Crystal  Case  Functional  Smallest bond length between Au and Cl [Å]  Maximum Au–Cl bond length [Å]
[AuCl3]²⁻ dissolved in water  trigonal planar, singlet  B3LYP-D4/C-PCM with no outer waters  2.526  2.535